At the the study of a defect (r2SCAN+rVV10, against HSE06's band edges) level, the point defect Mg_Cu in Ga3Cu3Te4Se2 (C2, #5) shows a defect's formation energy in mid-gap, under the growth that favours it of 0.79 eV.